Calculated properties

Within HSE06-D3(BJ)//r2SCAN+rVV10 with a ωB97M-V cluster correction, the etch step (*Si)3Si• + XeF2(g) → (*Si)3SiF + XeF(g) (the dangling bond taking F from XeF2) on Si(111), with one F on each top Si atom (1.15 nm² cell) (remark: not checked against measurements) is found to have an E_ads before reaction (negative = bound) of -0.17 eV, a reaction energy ΔE = E(separated products) − E(separated reactants) of -3.37 eV, an energy of the adsorbed products relative to the separated reactants, before desorption of -3.49 eV and a reaction energy of the product desorption step of 0.12 eV.

Within r2SCAN+rVV10, the reaction O-H* + HfCl4 → O-HfCl3* + HCl (first ligand exchange) on dried amorphous SiO2, with strained, exposed Si and 1.4 free OH per nm² (1.45 nm² cell) (remark: not checked against measurements; one patch of a glass that a learned potential made) is found to have an E_ads before reaction (negative = bound) of -1.23 eV, a net reaction energy including product desorption, from separated reactants to separated products of -0.32 eV, an E(adsorbed products) − E(separated reactants), before desorption of -0.81 eV and an E_des (product) of 0.49 eV.

Within ωB97M-V//r2SCAN+rVV10, the reaction SiH4(g) + Cl* → H* + SiH3Cl(g) (exchange with a surface group; the two bonds swap partners) at a surface Si atom on Si(001)-(2×1):Cl with a single Ge atom directly beneath the reaction site (in-plane supercell area 2.36 nm²) (remark: not checked against measurements) is found to have an E_ads before reaction (negative = bound) of -0.15 eV, a net reaction energy including product desorption, from separated reactants to separated products of -0.01 eV and an E(adsorbed products) − E(separated reactants), before desorption of -0.08 eV.